Computed values

formula; space group; functional; cell volume per atom [Å3/atom]
La5Rh3In2 intermetallic; I213; DFT-r2SCAN; 26.6